DFT results

According to TASK, interstitial O near the interface of amorphous ZrO2 on amorphous Al2O3 (0.9 Å into the amorphous Al2O3 from interface 1, bonded to 2 Al + 1 Zr at charge +2, bonded to 3 Al at charge -2) (remark: one site in one model; a metastable level in HSE06; not converged with the cell's size; its depth differs with its charge; the same calculation in HSE06 missed its lab check) has a trap energy E_T − E_V for the -1/-2 transition, with respect to the a-ZrO2 valence band of 1.25 eV.